DFT results

3-atom niobium cluster on the (110) surface of tungsten (lowest-energy flat-lying configuration) was studied in r2SCAN+rVV10, where its smallest Nb-Nb separation within the cluster equals 2.76 Å, its shortest adsorbate–W(surface) distance equals 2.54 Å, its total Bader charge of the cluster equals 0.88 e, its total Hirshfeld spin moment of the cluster equals 0.0 μ_B and its cluster–support adhesion energy, E_adh (gas-phase cluster fixed in the adsorbed geometry as reference, positive for binding) equals 14.90 eV. Within r2SCAN+rVV10, Nb_4/ML-MoS2 (ML = monolayer) (minimum-energy piled-up or vertical arrangement) is found to have a smallest Nb-Nb separation within the cluster of 2.62 Å, a shortest adsorbate–S(surface) distance of 2.33 Å, a total Bader charge of the cluster of 2.52 e, a total Hirshfeld spin moment of the cluster of 1.4 μ_B and a cluster–support adhesion energy, E_adh (gas-phase cluster fixed in the adsorbed geometry as reference, positive for binding) of 6.37 eV.